Simulation summary

DFT-PBEsol gives the band of the bend of OH bonded to Si (mixed with the motion of the slab's own bonds; Si-O stretch of OH bonded to Si; 2 modes per cell) at the reacting site before the step O-HfCl3* + H2O2 → O-HfCl2(OOH)* + HCl (earlier: HfCl4 binds at O-H and loses Cl as HCl) on α-cristobalite SiO2(101) with 4.9 single silanols per nm² (1.6 nm² cell) (remark: such values missed their lab check in r2SCAN+rVV10; less sure, as it couples to atoms that were held) a harmonic wavenumber (intensity-weighted mean) of 848 cm-1.